crystal, symmetry, functional, result
monoclinic YNa3I6, C2, r2SCAN with spin–orbit coupling, valence-band spin-splitting energy 0.00 meV; energy separation of the spin-split conduction bands 0.00 meV
monoclinic PdGeSeS2, C2/m, r2SCAN with spin–orbit coupling, valence-band spin-splitting energy 0.00 meV; coefficient α of the SOC-induced valence-band spin splitting 0.00 eV Å; energy separation of the spin-split conduction bands 0.00 meV; k-linear conduction-band spin-splitting coefficient 0.00 eV Å
tetragonal MgYbRb2As2, P-4m2, r2SCAN with spin–orbit coupling, valence-band spin-splitting energy 34 meV; energy separation of the spin-split conduction bands 0.00 meV
monoclinic ZnK2P4O12, Cc, r2SCAN with spin–orbit coupling, valence-band spin-splitting energy 1 meV; energy separation of the spin-split conduction bands 0.00 meV